Computed values

According to DFT-LDA, polar orthorhombic (Pca21) Hf0.5Zr0.5O2 with Ge on 3.12% of the cation sites (stress-free, one quasi-random Zr16Hf15GeO64 cell, lowest unconstrained path found for polarization reversal in 32 formula units) (remark: not checked against measurements) has an energy barrier for polarization reversal of 31.0 meV per formula unit.
According to PBE0-D3(BJ), gaseous Co(OAc)3 has a μ of 0.16 D, a highest occupied molecular orbital eigenvalue, ε_HOMO of -8.15 eV, a theoretical ΔE_HOMO-LUMO of 6.23 eV, a ZPE of 414.4 kJ mol⁻¹, a standard absolute molar entropy, 298 K of 504 J/(mol K) and a wavenumber of the strongest IR-active mode in the harmonic approximation of 1552 1/cm.
According to HSE06 on r²SCAN geometries, an O atom (bonded to 1 In and 2 Ga; 3.75 Å from the defect) at an O vacancy holding two H (charge +2; as one H on metal and a hydroxyl; the missing O was bonded to 2 In and 1 Ga; nearest metals Ga at 1.9 Å, In at 2.3 Å, In at 2.3 Å, Ga at 3.6 Å and In at 3.7 Å) in amorphous In-Ga oxide (In:Ga = 1:1) (remark: such values missed their lab check; a learned potential made the glass) has a nuclear quadrupole coupling constant C_Q of ¹⁷O of 5.25 MHz.
At the r²SCAN+rVV10 level, SiHCl3 adsorbed on the amorphous SiO2 surface carrying 4.1 OH per square nanometre (coverage 0.69 per nm², intact) (remark: one small patch, and a learned potential made the glass; the surface is metastable, as it has a lower form) shows a net atoms-in-molecules (Bader) charge on the adsorbate of 0.02 e and a vacuum-level change caused by the adsorbate of -0.11 eV.
At the rev-vdW-DF2 level, the reaction Ru(Me-amd)* + O* → Ru* + CH3NC(CH3)(O)NCH3* on Ru(10-11) (Me-amd: N,N'-dimethylacetamidinate) (remark: this method puts whole depositions too far uphill) shows a reaction energy at infinite separation of the adsorbed species of 0.88 eV.
At the HSE06 on r²SCAN geometries level, a metal with a share of the trapped electrons at an O vacancy (charge 0) in amorphous InGaZnO4 with a low mass density of 5.53 g cm⁻³ (remark: such values missed their lab check; a learned potential made the glass; some sites may ionize in a larger cell; some sites include a lasting rearrangement of the glass) shows a mean absolute ⁷¹Ga quadrupolar coupling constant C_Q over 22 sites where that atom is Ga of 17.5 MHz, a minimum magnitude of C_Q(⁷¹Ga) over 22 such Ga sites of 3.8 MHz, a greatest absolute value of e²qQ/h (C_Q) for ⁷¹Ga among 22 such sites occupied by gallium of 28.5 MHz and a 1σ width of the distribution of ⁷¹Ga quadrupolar coupling magnitudes C_Q over 22 sites where that atom is gallium of 6.2 MHz.
At the PBEsol ΔSCF on r²SCAN+rVV10 geometries level, a surface Ru atom (bonded to H, 6 Al and 4 Ru, and to Si of the adsorbate; 0.1 Å above the adsorbate-free surface's top heavy atom; one of 2 alike) beside reacted SiH4 (split into SiH2 (on Ru) and 2 × H (on Ru)) on bare RuAl(110) (coverage 1.00 per nm²) (remark: its lab check passed, but had no case like this; its calibration, in a metal, may not carry over; other products may be lower) shows a Ru 3d5/2 core-electron binding energy (CEBE) from EF on a scale anchored to one measured line of 278.91 eV.
According to optB88-vdW//rev-vdW-DF2, the (10-13) surface of VSi2 [P6222] (outer planes as cut: V/Si2/Si/V2 at depths of 0.0/0.3/0.6/0.9 Å) (remark: not checked against measurements) has a surface energy σ (at mid-range chemical potentials) of 2.43 J m-2.